| compound | space group | method | calculated energy band gap [eV] |
|---|---|---|---|
| NaRhSi2O6 | C2/c | HSE06 | 3.80 |